First-principles data

Crystal; Symmetry; Functional; Result
La4CuIn12; Im-3m; r2SCAN; "nearest-neighbour Cu–In distance 2.72 Å; first-neighbor distance r(In–In) 3.18 Å; nearest-neighbour La–In distance 3.39 Å"
YPt4In; #216; r2SCAN; "abs. cross section per particle volume (small sphere in water, 400–700 nm) 13 μm²/μm³; abs. cross section per particle volume (small sphere in water, 700–1350 nm) 4.6 μm²/μm³"